formula & symmetry & case & method & remark & result \\
\hline
Si2H12B2N2 & P2_1/c & - & HSE06 & doubtful & hole effective mass (harmonic mean over directions) 2.341 m0 \\
RuFeP4 & P2/m & biaxial ε_∥ = +2%, (001) plane & HSE06 & - & longest Fe bond length in the first coordination shell 2.282 Å; (001) out-of-plane strain -0.528 % \\